Simulation summary

Compound & Space group & Case & Theory & Result \\
\hline
Pb$_{2}$Rb$_{2}$AsP & R3m, No. 160 & lattice fixed to that of Cs$_{2}$Pb$_{2}$AsP & GW (G0W0 from PBE) & calculated band gap 0.51 eV \\
GaSc3N4 & C2/m & - & PBEsol & m$_{h}$* (harmonic average over directions) 0.460 m₀ \\
ZrNiO$_{3}$ & R$\bar{3}$, No. 148 & - & HSE06 & calculated band gap 4.68 eV \\
SrGe2Se3 & Immm & - & HSE06 & calculated band gap 1.35 eV \\
PdPtNi2Ge2 & P4mm & - & PBEsol & DOS within ~0.2 eV of E$_{F}$ 0.193 states/eV per atom \\
AlCuTi$_{2}$ & Pmmm, No. 47 & biaxial ε$_{∥}$ = +3%, (001) plane & PBEsol & volume 15.3 Å³/atom \\
NbAg2 & Immm & - & r²SCAN & volume 17.2 Å³/atom \\
KNa$_{4}$I$_{5}$ & R$\bar{3}$m, No. 166 & - & PBEsol & m$_{e}$* 0.27 m₀ \\
V$_{2}$ZrSe$_{4}$ & Cm, No. 8 & - & r²SCAN & formation energy per atom -1.27 eV/atom \\
PdCo$_{7}$ & P$\bar{6}$m2, No. 187 & - & MEAM (force field) & bulk modulus B$_{0}$ 242 GPa \\
AlBN2 & P-4m2 & +1.5% biaxial strain in the (110) plane & PBEsol & volume 8.2 Å³/atom \\
ZnMgSe$_{2}$ & P3m1, No. 156 & - & PBEsol & formation energy per atom -0.92 eV/atom \\